Computed values

formula, space group, case, functional, result
monoclinic AgPd₂Se₄, "P2/m, #10", -, r2SCAN+rVV10, average volume per atom 21.8 Å³ per atom
monoclinic ScSbS₃, "P2₁/m, #11", -, HSE06+D3, E_f -1.21 eV atom⁻¹
YNiIn2, Cmcm, "(170) surface, no spin", r2SCAN meta-GGA, workfunction 3.49 eV
La16ReO16Se3S8, Cm, (201) surface, r2SCAN meta-GGA, specific surface energy 0.70 J/m^2